First-principles data

GGA-PBEsol gives TiMoSi₄ (#38) a lattice constant a of 3.567 Å, a lattice constant b of 3.458 Å, a lattice constant c of 13.48 Å, a density of 5.117 g/cm³, a mean distance to the nearest neighbour of 2.487 Å and a shortest distance from Mo to its first shell of neighbours of 2.583 Å.